When the 14 non-hydroxyl O atoms (those within 4 Å of the defect) at interstitial H (charge +1; as a hydroxyl; nearest metals Ga at 2.4 Å, Zn at 2.5 Å, Ga at 3.0 Å, Ga at 3.1 Å and Ga at 3.2 Å) in amorphous ternary oxide containing gallium and zinc in a mole ratio of 5 to 1 is calculated with DFT (r2SCAN) (remark: not checked against measurements; a learned potential made the glass; without the cell's charged background, about 0.2 eV higher per unit of positive charge), the average initial-state O 1s core-level binding energy shift relative to the same atoms in the defect-free structure is 0.24 eV.